| formula | space group | case | method | remark | highest optical phonon frequency at Γ [cm^-1] |
|---|---|---|---|---|---|
| In2GaAlN4 | P3m1 | - | r2SCAN meta-GGA | without LO-TO splitting | 767 |
| K3H2F | P-3m1 | - | DFT (PBEsol) | without LO-TO splitting | 802 |
| BaCaBeSb2 | Cmc21 | -1.6% biaxial strain in the (100) plane | r2SCAN meta-GGA | without LO-TO splitting | 371 |
| VSeTe | P3m1 | - | rVV10 | without LO-TO splitting | 273 |